Calculated properties

1. the reaction Al(CH3)3* → Al(CH3)2* + CH3* on Al/Sc-terminated Al3Sc(111) precovered with 3.0 (Cp) per nm², 2.03 nm² cell: rev-vdW-DF2 (remark: the surface itself rearranges; may include a further rebuilding of the surface) breaking Al-C bond distance at the TS 2.35 Å, absolute value of the transition-state imaginary frequency, frozen slab 44 cm-1, net adsorbate charge at the transition state from Bader analysis -0.83 e, zero-point energy contribution to the forward activation barrier 0.02 eV
2. surface reaction Al(CH₃CH(CH₂)CH₃)Cl(ads) → AlCl(ads) + CH₃CH(CH₂)CH₃(ads) on aluminum-terminated Ni₂Al₃(101̄1): rev-vdW-DF2 (remark: the barrier may be too low, as DFT didn't follow the whole path) breaking Al-C bond distance at the TS 2.51 Å, absolute value of the transition-state imaginary frequency, frozen slab 20 cm-1, net adsorbate charge at the transition state from Bader analysis -0.96 e, zero-point energy contribution to the forward activation barrier -0.03 eV